- Ba3Mg2Bi4 (space group C2/m): HSE06 with spin-orbit coupling spin–orbit lowering of the HSE06 gap Eg 0.00 eV
- ordered Bi2Te1.5S1.5 (space group R3m): HSE06 with spin-orbit coupling spin–orbit lowering of the HSE06 gap Eg 0.73 eV
- Bi5Au3Na2 (space group Cmc2_1): HSE06 with spin-orbit coupling spin–orbit lowering of the HSE06 gap Eg 0.00 eV
- ZrSbSe (space group C2/m): HSE06 with spin-orbit coupling spin–orbit lowering of the HSE06 gap Eg 0.00 eV
- Ni2ZrCaAs2 (space group P6_3/mmc): HSE06 with spin-orbit coupling spin–orbit lowering of the HSE06 gap Eg 0.00 eV
- Bi2Se (space group P-3m1): HSE06 with spin-orbit coupling spin–orbit lowering of the HSE06 gap Eg 0.00 eV
- Sc3SiSe2 (space group C2/c): HSE06 with spin-orbit coupling spin–orbit lowering of the HSE06 gap Eg 0.00 eV
- PbSe2 (space group I4/mcm): HSE06 with spin-orbit coupling spin–orbit lowering of the HSE06 gap Eg 0.13 eV
- NiLaSb (space group P6_3/mmc): HSE06 with spin-orbit coupling spin–orbit lowering of the HSE06 gap Eg 0.00 eV
- Bi3Au2 (space group P6_3/mmc): HSE06 with spin-orbit coupling spin–orbit lowering of the HSE06 gap Eg 0.00 eV
- Bi6Al2Ca5 (space group Pbam): HSE06 with spin-orbit coupling spin–orbit lowering of the HSE06 gap Eg 0.00 eV
- Sn2Te5 (space group C2/m): HSE06 with spin-orbit coupling spin–orbit lowering of the HSE06 gap Eg 0.00 eV
- ThBiTe (space group P4/nmm): HSE06 with spin-orbit coupling spin–orbit lowering of the HSE06 gap Eg 0.00 eV
- rock-salt BiY: HSE06 with spin-orbit coupling spin–orbit lowering of the HSE06 gap Eg 0.00 eV
- Bi2InAu3 (space group Cmcm): HSE06 with spin-orbit coupling spin–orbit lowering of the HSE06 gap Eg 0.00 eV
- In4Cu3AgTe8 (space group P1): HSE06 with spin-orbit coupling spin–orbit lowering of the HSE06 gap Eg 0.25 eV